First-principles data

evGW@r²SCAN gives Sr3WO6 (P21/c) a computed widest gap near the Fermi level of 5.583 eV and a computed gap between filled and empty levels of 5.583 eV.